DFT results

(11-20) 180° domain wall in R3c LiNb0.636Ta0.364O3, the Y wall, one random arrangement of 220 sites by r2SCAN+rVV10 (remark: not checked against measurements) -> areal energy density of the domain wall 136 mJ/m², average barrier to domain-wall displacement by one step with the wall constrained to stay planar 32 mJ/m²
180° domain wall parallel to (31-40) in AlN (wurtzite, P6_3mc), IDB* model, kink interval 3½ cells, step mechanism: kink motion, biaxial strain (in the plane perpendicular to the polarization axis): -1% by GGA-PBEsol (remark: not checked against measurements) -> areal energy density of the domain wall 296 mJ/m², DW migration barrier (whole wall, one step) 150.2 mJ/m², polarization change from one side of the DW to the other 277.3 μC/cm²
180° domain wall parallel to (10-10) in LiI (wurtzite, P6_3mc), IDB* boundary on {10-10}, -3% equibiaxial strain ⊥ c by r2SCAN+rVV10 (remark: not checked against measurements) -> areal energy density of the domain wall 36.4 mJ/m², DW migration barrier (whole wall, one step) 86.5 mJ/m², activationless field for motion of the whole domain wall at 0 K 23 MV/cm, polarization change from one side of the DW to the other 49.9 μC/cm²
180° domain wall on the (100) plane of Pca2_1 ZrO2, tetragonal pattern unchanged across the wall, polar layers lined up, nonpolar axes a and b strained by +3% and 0%, respectively by r²SCAN (remark: not checked against measurements) -> areal energy density of the domain wall 175.4 mJ/m², Em of the whole wall for one step, with O retained in its cation tetrahedron 71.7 mJ/m², change of P across the DW, with O remaining inside its cation tetrahedron 86.1 μC/cm²
the 180° domain wall on (010) in polar orthorhombic (Pca21) Hf0.125Zr0.875O2, with the tetragonal pattern reversed and the polar layers in register, which is locally Pbca, one random arrangement of 168 sites by r2SCAN+rVV10 (remark: not checked against measurements) -> areal energy density of the domain wall -25 mJ/m², mean barrier for the wall to move one step, held flat (with oxygen crossing the cation plane) 209 mJ/m²
180° domain wall parallel to (10-10) in Zn0.750Cd0.250O (wurtzite, P6_3mc), inversion domain boundary of zigzag IDB* type, one randomly generated alloy arrangement with 216 sites by HSE06 on r2SCAN+rVV10 geometries (remark: not checked against measurements) -> areal energy density of the domain wall 116 mJ/m², average barrier to domain-wall displacement by one step with the wall constrained to stay planar 213 mJ/m²
the 180° domain wall on (10-10) in wurtzite Al0.667Sc0.333N, the zigzag inversion boundary IDB*, one random arrangement of 216 sites by LDA on r2SCAN+rVV10 geometries (remark: not checked against measurements) -> areal energy density of the domain wall 164 mJ/m², average barrier to domain-wall displacement by one step with the wall constrained to stay planar 320 mJ/m²
180° domain wall parallel to (21-30) in Al0.417Ga0.583N (wurtzite, P6_3mc), IDB* inversion domain boundary, kinks every 2½ unit cells, wall step by motion of these kinks, one realization of random disorder on 216 sites by HSE06 on r2SCAN+rVV10 geometries (remark: not checked against measurements) -> areal energy density of the domain wall 347 mJ/m²